Calculated properties

Task: estimate the GW (G0W0 from PBE) result for h-BN in P63/mmc.
Answer: theoretical band gap 4.89 eV
Measurements on it find a band gap of 6.4 eV (hexagonal, approximate).

Q: What does DFT (PBEsol) give for SnZnAu2Se4 in I-42m?
A: The energy relative to the I-4 order is 15.11 meV/atom.

Task: estimate the DFT (PBEsol) result for AlNi4As3 in P-6m2 (-1.5% axial strain along [0001] at fixed cross-section).
Answer: mean distance to the nearest neighbour 2.373 Å, shortest distance from Ni to its first shell of neighbours 2.349 Å and longest distance from Ni to its first shell of neighbours 2.458 Å

Task: estimate the DFT (PBE) result for MoW in Cmme ((010) plane strained biaxially by +1%).
Answer: lattice constant a 3.200 Å, lattice constant b 4.450 Å, lattice constant c 9.070 Å, density 14.39 g/cm³, mean distance to the nearest neighbour 2.741 Å and shortest distance from Mo to its first shell of neighbours 2.741 Å

Q: What does PBE+D3(BJ) give for Zn2AgMg in Fm-3m?
A: The density of states within about 0.2 eV of the Fermi level is 0.238 states/eV per atom and the mean Fermi velocity is 13.07 10⁵ m/s.

Q: What does DFT (PBE) give for MgZnCl4 in Cmmm?
A: The theoretical band gap is 3.30 eV.

Task: estimate the HSE06@PBE result for Na4Cl3Br in I4/mmm (-0.75% biaxial strain in the (100) plane).
Answer: theoretical smallest direct gap 5.960 eV

Q: What does DFT (LDA) give for Mg2Cl3Br in P3m1?
A: The hole mass (harmonic mean over directions) is 0.814 m_e, the shear modulus (Hill average) is 14.97 GPa, the Young's modulus (Hill average) is 37.86 GPa, the elastic constant C11 is 73.72 GPa and the elastic constant C12 is 20.24 GPa.

Task: estimate the LDA (VWN) result for pyrite-type nickel diarsenide in Pa-3.
Answer: density of states within about 0.4 eV of the Fermi level 0.262 states/eV per atom

Task: estimate the AM05 result for SnAu3 in P-6m2.
Answer: theoretical band gap 0.00 eV

Q: What does DFT (PBEsol) give for CdZnSi2O6 in Cm ((010) plane strained biaxially by -0.75%)?
A: The lattice constant a is 11.45 Å, the lattice constant b is 2.850 Å, the lattice constant c is 5.923 Å, the density is 5.750 g/cm³, the mean distance to the nearest neighbour is 1.818 Å and the shortest distance from Zn to its first shell of neighbours is 1.927 Å.

Task: estimate the DFT (PBE) result for NbN in I41md (+2% biaxial strain in the (100) plane, other dimensions held).
Answer: mean distance to the nearest neighbour 2.248 Å, shortest distance from N to its first shell of neighbours 2.247 Å and longest distance from N to its first shell of neighbours 2.318 Å